Calculated properties

With PBEsol, we obtain for a Ni(Pd) center (site 1 of 2) in InPd2 [No. 62] (1 in 16) a density of states within about 0.4 eV of the Fermi energy of 0.427 states/eV per atom.